DFT results

Crystal  Space group  Case  Method  Remark  Result
Fe₆PdNi₅ intermetallic  Cmmm, orthorhombic  neutral oxygen interstitial (Oᵢ), 36-site supercell  hybrid DFT (HSE06)  doubtful  net magnetic moment of the simulation cell (spin only) 67.97 Bohr magnetons
Ni2Pd2Cu  Cmcm  -  EAM (force field)  -  average volume per atom 13 Å^3/atom
Ag₄ZnCdAl₂Te₈  C2, monoclinic  -  rMS-RPBEl  doubtful: it includes the strain energy of another functional's geometry  formation energy -0.3 eV/atom
ordered Ta₂W₀.₅Mo₀.₅  P4/mmm, tetragonal  -  r2SCAN+SOC  -  mean density of states in a window of roughly ±0.2 eV centred on EF 0.926 states/eV per atom
TaNbMoP3  Amm2  neutral Ta-on-Mo antisite, 30-atom cell  hybrid DFT (HSE06)  -  mean density of states in a window of roughly ±0.4 eV centred on EF 0.243 states/eV per atom
barium manganese ruthenium phosphide (BaMnRuP₂)  I4̄m2, tetragonal  (100)-oriented surface, film 7.8 angstroms in thickness  DFT (r2SCAN)  doubtful: it includes the strain energy of another functional's geometry  specific surface energy 1.3 J/m²
Hg₂SnSiAs₄  I4̄, tetragonal  (100)-oriented surface, film 15.0 angstroms in thickness  hybrid DFT (HSE06)  -  computed Eg 0.9 eV
Pt3PdTe8  C2/m  neutral Te vacancy (site 2 of 3), 36-atom cell, from the pure elements  DFT (r2SCAN)  -  defect formation enthalpy ΔHf 1.7 eV